PBEsol + Boltzmann transport with a constant mean free path run on K2SrIn7 (Cmcm), r2SCAN structure, axes a < b < c (remark: the same calculation in r2SCAN missed its lab check) finished: ordinary weak-field Hall coefficient at 295 K (negative if electron-like) (field along a) = -7.31 ×10⁻¹⁰ m³/C, ordinary weak-field Hall coefficient at 295 K (negative if electron-like) (field along b) = 12.5 ×10⁻¹⁰ m³/C, ordinary weak-field Hall coefficient at 295 K (negative if electron-like) (field along c) = 7.62 ×10⁻¹⁰ m³/C, ordinary weak-field Hall coefficient at 295 K (negative if electron-like) (averaged over directions) = 4.27 ×10⁻¹⁰ m³/C
PBEsol + Boltzmann transport with a constant mean free path run on PdSe (P42/m), r2SCAN structure (remark: the same calculation in r2SCAN missed its lab check; its Fermi surface is small, so slight doping could change this greatly; it has a gap, or nearly one, in some functional, so may be no metal) finished: ordinary weak-field Hall coefficient at 295 K (negative if electron-like) (field along a) = 47.2 ×10⁻¹⁰ m³/C, ordinary weak-field Hall coefficient at 295 K (negative if electron-like) (field along c) = 7.76 ×10⁻¹⁰ m³/C, ordinary weak-field Hall coefficient at 295 K (negative if electron-like) (averaged over directions) = 34.1 ×10⁻¹⁰ m³/C
r²SCAN + Boltzmann transport with a constant relaxation time run on Li2AgSn (F-43m), structure optimized with r2SCAN (remark: this method missed its lab check on Hall coefficients for a constant mean free path) finished: ordinary weak-field Hall coefficient at 295 K (negative if electron-like) = 2.14 ×10⁻¹⁰ m³/C
HSE06 + Boltzmann transport with a constant mean free path run on BaAg2Sn2 (I4/mmm), structure optimized with r2SCAN (remark: the same calculation in r2SCAN missed its lab check) finished: ordinary weak-field Hall coefficient at 295 K (negative if electron-like) (field along a) = 0.884 ×10⁻¹⁰ m³/C, ordinary weak-field Hall coefficient at 295 K (negative if electron-like) (field along c) = -0.441 ×10⁻¹⁰ m³/C, ordinary weak-field Hall coefficient at 295 K (negative if electron-like) (averaged over directions) = 0.442 ×10⁻¹⁰ m³/C
LAK + Boltzmann transport with a constant relaxation time run on TlCu2Se2 (I4/mmm), structure optimized with r2SCAN (remark: the same calculation in r2SCAN missed its lab check on Hall coefficients for a constant mean free path; so anisotropic that a polycrystal's value can lie far from the mean) finished: ordinary weak-field Hall coefficient at 295 K (negative if electron-like) (field along a) = 0.184 ×10⁻¹⁰ m³/C, ordinary weak-field Hall coefficient at 295 K (negative if electron-like) (field along c) = 1.99 ×10⁻¹⁰ m³/C, ordinary weak-field Hall coefficient at 295 K (negative if electron-like) (averaged over directions) = 0.787 ×10⁻¹⁰ m³/C
LAK + Boltzmann transport with a constant mean free path run on YPd2Ga (Pnma), DFT structure at the r2SCAN level, a axis longest and c shortest (remark: the same calculation in r2SCAN missed its lab check) finished: ordinary weak-field Hall coefficient at 295 K (negative if electron-like) (field along a) = 1.67 ×10⁻¹⁰ m³/C, ordinary weak-field Hall coefficient at 295 K (negative if electron-like) (field along b) = 3.01 ×10⁻¹⁰ m³/C, ordinary weak-field Hall coefficient at 295 K (negative if electron-like) (field along c) = 4.21 ×10⁻¹⁰ m³/C, ordinary weak-field Hall coefficient at 295 K (negative if electron-like) (averaged over directions) = 2.96 ×10⁻¹⁰ m³/C
r²SCAN + spin-orbit coupling + Boltzmann transport with a constant mean free path run on Mg2Ga (P-62c), r2SCAN structure (remark: the same calculation in r2SCAN missed its lab check) finished: ordinary weak-field Hall coefficient at 295 K (negative if electron-like) (field along a) = 0.122 ×10⁻¹⁰ m³/C, ordinary weak-field Hall coefficient at 295 K (negative if electron-like) (field along c) = 2.16 ×10⁻¹⁰ m³/C, ordinary weak-field Hall coefficient at 295 K (negative if electron-like) (averaged over directions) = 0.801 ×10⁻¹⁰ m³/C
PBEsol + Boltzmann transport with a constant mean free path run on β-brass (CuZn) (Pm-3m), r2SCAN structure (remark: the same calculation in r2SCAN missed its lab check) finished: ordinary weak-field Hall coefficient at 295 K (negative if electron-like) = 0.432 ×10⁻¹⁰ m³/C